Simulation summary

With DFT (LDA), we obtain for boron-site zinc (next to 3 N) in B5N4As (Imm2, #44) (sublattice concentration 1/25) (remark: doubtful: it includes the strain energy of another functional's geometry) a substitution energy of 2.3 eV.
With DFT (r2SCAN), we obtain for a Fe-for-Si substitution (Fe_Si) in ZnIn₂SiO₆ (R3̄, rhombohedral) (1-in-4 replacement) a substitution energy of 5.0 eV.
With PET-OMat-S (machine-learned potential), we obtain for a La-for-Hf substitution (La_Hf) in dihafnium sulfide (Hf₂S) (P6₃/mmc, hexagonal) (1-in-16 replacement) a substitution energy of 1.4 eV.
With r²SCAN+SOC, we obtain for a Sr-for-Mo substitution (Sr_Mo) in β-molybdenum digermanide (1-in-9 replacement) a substitution energy of 3.2 eV.